Simulation summary

| compound | space group | case | method | E$_f$ [eV per atom] |
|---|---|---|---|---|
| LaCuNb$_2$O$_7$Cl | P4/mmm | - | r²SCAN | -2.72 |
| CsRbPdSe$_2$ | C2/m | C2/m site ordering, fraction of unlike pairs = 36% | PET-OMat-S (machine-learned potential) | -0.90 |